First-principles data

| formula | case | theory | remark | result |
|---|---|---|---|---|
| cleavage of the Hf–O bond by aqueous OH⁻ in the Hf(OH)₃-OHf(OH)₃ cluster model of HfO₂ | reactants plus 6 explicit H2O, etchant conc. 1 M, hydrolysis route | r²SCAN-D4/SMD//B3LYP-D4 | this method missed its lab check; the change with temperature is unreliable; the metal has fewer neighbors than in many solids, so may react far more easily than its film; the metal may hold too few waters; ωB97M-V's barriers on metals are below measured ones; forms with a further bridge, which can be much lower, were left out | log10 of the Eyring rate constant per bond (s⁻¹) at 80 °C and 1 M etchant 5.9 |
| aqueous cleavage of the Ge-Ge bond of GeH3-GeH3 (a cluster model of germanium) by acid hydrolysis with H3O⁺ | 3 additional explicit water molecules, 1 M etchant, direct pathway without adduct formation | ωB97M-V/C-PCM//B3LYP-D4 | this method missed its lab check; the change with temperature is unreliable; ωB97M-V's barriers for Ge and SiGe are far above those from measured etch rates | log10 of the Eyring rate constant per bond (s⁻¹) at 80 °C and 1 M etchant -18.2; log10 of the Eyring rate constant per bond (s⁻¹) at 160 °C and 1 M etchant -13.9 |
| OH⁻-mediated Si–N bond breaking in the Si(NH₂)₂(OH)-NHSiH₃ cluster model of silicon nitride in water | extra explicit waters: 2, etchant: 1 M, mechanism: associative | PBE0-D3(BJ)/SMD//B3LYP-D4 | this method missed its lab check; the change with temperature is unreliable; ωB97M-V's Si-N barriers are far below those from measured etch rates | log10 of the Eyring rate constant per bond (s⁻¹) at 80 °C and 1 M etchant 2.5 |
| the aqueous cleavage of the Si-Ge bond of SiH2(GeH3)-GeH3 (a cluster model of SiGe) by F⁻ | 6 further explicit waters, etchant at 1 mol/L, associative path | ωB97M-V/C-PCM//B3LYP-D4 | this method missed its lab check; the change with temperature is unreliable; ωB97M-V's barriers for Ge and SiGe are far above those from measured etch rates | log10 of the Eyring rate constant per bond (s⁻¹) at 80 °C and 1 M etchant 1.7 |
| aqueous etch step in which water, assisted by NH₃, cleaves the Si-Si bond of the Si cluster model Si(SiH₃)₂F-SiH₃ | extra explicit waters: 3, etchant: 1 M, mechanism: associative | ωB97M-V/C-PCM//B3LYP-D4 | this method missed its lab check; the change with temperature is unreliable | log10 of the Eyring rate constant per bond (s⁻¹) at 80 °C and 1 M etchant 3.7 |
| Ge-H bond cleavage of cluster GeH₂(SiH₃)-H (SiGe model) by HF(aq) with H₃O⁺(aq) | direct reaction with 1 M pre-associated etchant without forming an adduct, 3 extra explicit solvent waters | PBE0-D3(BJ)/SMD//B3LYP-D4 | this method missed its lab check; the change with temperature is unreliable; ωB97M-V's barriers for Ge and SiGe are far above those from measured etch rates | log10 k (Eyring, per bond, k in s⁻¹, 80 °C, 1 M preassociated etchant) -7.8 |
| the aqueous cleavage of the Si-N bond of Si(NH2)3-NHBH2 (a cluster model of SiBN) by HF | 3 further explicit waters, etchant at 1 mol/L, associative path | LC-ωPBE-D3(BJ)/SMD//B3LYP-D4 | this method missed its lab check; the change with temperature is unreliable; probably overstates the barrier, as another protonated group would leave first; ωB97M-V's Si-N barriers are far below those from measured etch rates | log10 of the Eyring rate constant per bond (s⁻¹) at 80 °C and 1 M etchant -0.6 |
| aqueous oxidation of the Si-H bond of SiH(CH3)2-H (a cluster model of hydrogen-rich SiC or SiCO) by peracetic acid | single-step oxidation in 1 M etchant, 3 extra water molecules treated explicitly | PBE0-D3(BJ)/SMD//B3LYP-D4 | this method missed its lab check; the change with temperature is unreliable; B3LYP-D4 and ωB97M-V disagree, so the saddle may be misplaced | log10 of the Eyring rate constant per bond (s⁻¹) at 80 °C and 1 M etchant -4.2 |
| the aqueous cleavage of the Si-C bond of Si(OH)3-CF3 (a cluster model of a low-k film, as made or after a plasma) by acid hydrolysis with H3O⁺ | 3 further explicit waters, etchant at 1 mol/L, associative path | PBE0-D3(BJ)/SMD//B3LYP-D4 | this method missed its lab check; the change with temperature is unreliable; probably too high, as the hydronium must stay beside the bond | log10 of the Eyring rate constant per bond (s⁻¹) at 80 °C and 1 M etchant -11.7; log10 of the Eyring rate constant per bond (s⁻¹) at 160 °C and 1 M etchant -9.3 |
| breaking of the Si-N bond of the SiN_x model cluster Si(OH)₃-NH₂ by the H₃PO₄/H₃O⁺ pair in water | with 3 extra water molecules treated explicitly, 1 mol L⁻¹ preassembled etchant, via an associative pathway | PBE0-D3(BJ)/SMD//B3LYP-D4 | this method missed its lab check; the change with temperature is unreliable; ωB97M-V's Si-N barriers are far below those from measured etch rates | log10 k (Eyring, per bond, k in s⁻¹, 160 °C, 1 M preassociated etchant) 9.8 |
| breaking of the Mo-O bond in a cluster model of MoO₃, MoO₂(OH)-OMoO₂OH, by HF with H₃O⁺ participation in the aqueous phase | microsolvated by 3 additional H2O, c(preassociated etchant) = 1 mol/L, entering ligand first adds to the metal center | PBE0-D3(BJ)/SMD//B3LYP-D4 | this method missed its lab check; the change with temperature is unreliable; rough, as its top isn't a saddle; the metal has fewer neighbors than in many solids, so may react far more easily than its film; the metal may hold too few waters; ωB97M-V's barriers on metals are below measured ones; forms with a further bridge, which can be much lower, were left out | log10 k (Eyring, per bond, k in s⁻¹, 80 °C, 1 M preassociated etchant) 4.9 |
| cleavage of the Si–C bond in SiF₃-CH₂SiH₃ (model cluster for SiC or SiCO) by aqueous NH₂O⁻ | extra explicit waters: 3, etchant: 1 M, mechanism: associative | DLPNO-CCSD(T)/CBS//B3LYP-D4 plus ωB97M-V/SMD solvation | this method missed its lab check; the change with temperature is unreliable | log10 of the Eyring rate constant per bond (s⁻¹) at 80 °C and 1 M etchant -8.1 |
| H₂O₂-mediated Ge–O bond scission in the SiGe model cluster Ge(SiH₃)₃-OH in water without cleavage of the etchant's O–O bond | 3 additional explicit water molecules, 1 M etchant, direct pathway without adduct formation | LC-ωPBE-D3(BJ)/SMD//B3LYP-D4 | this method missed its lab check; the change with temperature is unreliable | log10 of the Eyring rate constant per bond (s⁻¹) at 80 °C and 1 M etchant -3.9 |
| the aqueous cleavage of the Si-N bond of Si(NH2)3-NH2 (a cluster model of silicon nitride) by water | 1 further explicit water, in pure water, associative path | LC-ωPBE-D3(BJ)/SMD//B3LYP-D4 | this method missed its lab check; the change with temperature is unreliable; ωB97M-V's Si-N barriers are far below those from measured etch rates | log₁₀(k_TST/s⁻¹) per bond (pure H₂O, 80 °C) -1.2; log₁₀(k_TST/s⁻¹) per bond (pure H₂O, 160 °C) 0.0 |
| cleavage of the Si–Ge bond by aqueous OH⁻ in the Si(GeH₃)(SiH₃)(OH)-GeH₃ cluster model of SiGe | extra explicit waters: 3, etchant: 1 M, mechanism: associative | r²SCAN-D4/SMD//B3LYP-D4 | this method missed its lab check; the change with temperature is unreliable; ωB97M-V's barriers for Ge and SiGe are far above those from measured etch rates | log10 of the Eyring rate constant per bond (s⁻¹) at 80 °C and 1 M etchant 3.6 |
| the aqueous cleavage of the Mo-O bond of MoO2(OH)-OMoO2OH (a cluster model of MoO3) by H3PO4 | 2 further explicit waters, etchant at 1 mol/L, a path on which the metal first binds the new group | LC-ωPBE-D3(BJ)/SMD//B3LYP-D4 | this method missed its lab check; the change with temperature is unreliable; a lower path may exist; the metal has fewer neighbors than in many solids, so may react far more easily than its film; the metal may hold too few waters; ωB97M-V's barriers on metals are below measured ones; forms with a further bridge, which can be much lower, were left out | log10 of the Eyring rate constant per bond (s⁻¹) at 80 °C and 1 M etchant 8.2; log10 of the Eyring rate constant per bond (s⁻¹) at 160 °C and 1 M etchant 7.1 |
| the aqueous cleavage of the B-O bond of B(OH)2-OSi(OH)3 (a cluster model of borosilicate glass) by OH⁻ | 6 further explicit waters, etchant at 1 mol/L, associative path | ωB97M-V/C-PCM//B3LYP-D4 | this method missed its lab check; the change with temperature is unreliable | log10 of the Eyring rate constant per bond (s⁻¹) at 80 °C and 1 M etchant 6.2 |
| Sn–O bond cleavage by HF in the tin silicate cluster model SnF₃-OSi(OH)₃ in aqueous solution | 3 added explicit waters, c(etchant) = 1 mol/L, via initial addition of the new group to the metal | PBE0-D3(BJ)/SMD//B3LYP-D4 | this method missed its lab check; the change with temperature is unreliable; the metal has fewer neighbors than in many solids, so may react far more easily than its film; the metal may hold too few waters; ωB97M-V's barriers on metals are below measured ones; forms with a further bridge, which can be much lower, were left out | log10 of the Eyring rate constant per bond (s⁻¹) at 80 °C and 1 M etchant 3.8 |
| rupture of the silicon–carbon bond of the low-k organosilicate model compound Si(OH)₂F-CH₃ by the NH₂O⁻ anion in an aqueous medium | extra explicit waters: 3, etchant: 1 M, mechanism: associative | r²SCAN-D4/SMD//B3LYP-D4 | this method missed its lab check; the change with temperature is unreliable; B3LYP-D4 and ωB97M-V disagree, so the saddle may be misplaced | log10 of the Eyring rate constant per bond (s⁻¹) at 80 °C and 1 M etchant -7.8 |
| solution-phase Si-Si bond oxidation of SiH₂(SiH₃)-SiH₃ (Si cluster model, oxidizer: H₂O₂, solvent: water) | stepwise oxidation mechanism, 2 additional explicit waters, etchant concentration 1 mol/L | DLPNO-CCSD(T)/CBS//B3LYP-D4 plus ωB97M-V/SMD solvation | this method missed its lab check; the change with temperature is unreliable | log10 of the Eyring rate constant per bond (s⁻¹) at 80 °C and 1 M etchant -7.5 |
| aqueous-phase scission of the silicon–oxygen bond in Si(OH)F₂-OSiH₃ (a molecular model for SiO₂) by H₃PO₄ | no added explicit water, 1 mol L⁻¹ etchant, associative reaction path | ωB97M-V/C-PCM//B3LYP-D4 | this method missed its lab check; the change with temperature is unreliable | log10 of the Eyring rate constant per bond (s⁻¹) at 80 °C and 1 M etchant 3.5; log10 of the Eyring rate constant per bond (s⁻¹) at 160 °C and 1 M etchant 3.6 |
| Ge–Si bond oxidation in Ge(SiH₃)(OH)₂-SiH₃ (SiGe cluster model) by aqueous H₂O₂ | stepwise oxidation mechanism, 6 additional explicit waters, etchant concentration 1 mol/L | LC-ωPBE-D3(BJ)/SMD//B3LYP-D4 | this method missed its lab check; ωB97M-V's barriers for Ge and SiGe are far above those from measured etch rates | log10 of the Eyring rate constant per bond (s⁻¹) at 25 °C and 1 M etchant -5.7 |
| cleavage of the Si–O bond by aqueous HF₂⁻ in the Si(OSiH₃)F₂-OSiH₃ cluster model of SiO₂ | extra explicit waters: 6, etchant: 1 M, mechanism: associative | r²SCAN-D4/SMD//B3LYP-D4 | this method missed its lab check; the change with temperature is unreliable | log10 of the Eyring rate constant per bond (s⁻¹) at 80 °C and 1 M etchant 6.9 |
| hydrolysis of the Ge-Ge bond in GeH₂(GeH₃)-GeH₃ (a cluster model of germanium) in aqueous solution | +4 explicit H2O, pure H2O, direct, no adduct | PBE0-D3(BJ)/SMD//B3LYP-D4 | this method missed its lab check; the change with temperature is unreliable; ωB97M-V's barriers for Ge and SiGe are far above those from measured etch rates | log₁₀(k_TST/s⁻¹) per bond (pure H₂O, 80 °C) -13.1; log₁₀(k_TST/s⁻¹) per bond (pure H₂O, 160 °C) -9.9 |
| the aqueous cleavage of the Sn-O bond of Sn(CH3)(OH)2-OSn(OH)2CH3 (a cluster model of a tin-oxo resist) by H2O2 (keeping its O-O bond) | 3 further explicit waters, etchant at 1 mol/L, a path on which the metal first binds the new group | LC-ωPBE-D3(BJ)/SMD//B3LYP-D4 | this method missed its lab check; the change with temperature is unreliable; the metal has fewer neighbors than in many solids, so may react far more easily than its film; the metal may hold too few waters; ωB97M-V's barriers on metals are below measured ones; forms with a further bridge, which can be much lower, were left out | log10 of the Eyring rate constant per bond (s⁻¹) at 80 °C and 1 M etchant 10.5 |
| Ge-Si bond oxidation of the SiGe model cluster GeH(SiH₃)₂-SiH₃ by aqueous peroxyacetic acid/HF | +3 explicit H2O, [preassociated etchant] = 1 M, one-step oxidation | LC-ωPBE-D3(BJ)/SMD//B3LYP-D4 | this method missed its lab check; the change with temperature is unreliable; ωB97M-V's barriers for Ge and SiGe are far above those from measured etch rates | log10 k (Eyring, per bond, k in s⁻¹, 80 °C, 1 M preassociated etchant) -8.3 |
| Si(OH)₃-Si(OH)₃ + HF reaction in water (Si–Si cleavage, cluster model of Si) | extra explicit waters: 3, etchant: 1 M, mechanism: associative | PBE0-D3(BJ)/SMD//B3LYP-D4 | this method missed its lab check; the change with temperature is unreliable | log10 of the Eyring rate constant per bond (s⁻¹) at 80 °C and 1 M etchant -1.2 |
| cleavage of the Si–Ge bond by aqueous F⁻ in the SiH₂(OH)-GeH₃ cluster model of SiGe | extra explicit waters: 3, etchant: 1 M, mechanism: associative | r²SCAN-D4/SMD//B3LYP-D4 | this method missed its lab check; the change with temperature is unreliable; rough, as its top isn't a saddle; ωB97M-V's barriers for Ge and SiGe are far above those from measured etch rates | log10 of the Eyring rate constant per bond (s⁻¹) at 80 °C and 1 M etchant 6.8 |
| the aqueous cleavage of the Si-N bond of Si(OH)3-NHSi(NH2)3 (a cluster model of silicon nitride) by F⁻ | 3 further explicit waters, etchant at 1 mol/L, associative path | PBE0-D3(BJ)/SMD//B3LYP-D4 | this method missed its lab check; the change with temperature is unreliable; ωB97M-V's Si-N barriers are far below those from measured etch rates | log10 of the Eyring rate constant per bond (s⁻¹) at 80 °C and 1 M etchant 0.7 |
| the aqueous cleavage of the Sn-N bond of SnF3-NHSn(OH)3 (a cluster model of the oxidised surface of a nitride of Sn) by HF | 3 further explicit waters, etchant at 1 mol/L, a path on which the metal first binds the new group | LC-ωPBE-D3(BJ)/SMD//B3LYP-D4 | this method missed its lab check; the change with temperature is unreliable; rough, as its top isn't a saddle; the metal has fewer neighbors than in many solids, so may react far more easily than its film; the metal may hold too few waters; ωB97M-V's barriers on metals are below measured ones; forms with a further bridge, which can be much lower, were left out | log10 of the Eyring rate constant per bond (s⁻¹) at 80 °C and 1 M etchant -2.0 |
| the aqueous cleavage of the Si-N bond of Si(NH2)2F-NHSiH3 (a cluster model of silicon nitride) by H2PO4⁻ | 3 further explicit waters, etchant at 1 mol/L, associative path | PBE0-D3(BJ)/SMD//B3LYP-D4 | this method missed its lab check; the change with temperature is unreliable; probably overstates the barrier, as another protonated group would leave first; rough, as its top isn't a saddle; B3LYP-D4 and ωB97M-V disagree, so the saddle may be misplaced; ωB97M-V's Si-N barriers are far below those from measured etch rates | log10 of the Eyring rate constant per bond (s⁻¹) at 80 °C and 1 M etchant 3.8; log10 of the Eyring rate constant per bond (s⁻¹) at 160 °C and 1 M etchant 5.7 |
| HF₂⁻-induced Ge–O bond breaking in the oxidized-SiGe model compound Ge(OH)₃-OSiH₃ in water | no added explicit water, 1 mol L⁻¹ etchant, associative reaction path | PBE0-D3(BJ)/SMD//B3LYP-D4 | this method missed its lab check; the change with temperature is unreliable; with so few waters the barrier may be far off | log10 of the Eyring rate constant per bond (s⁻¹) at 80 °C and 1 M etchant 7.8 |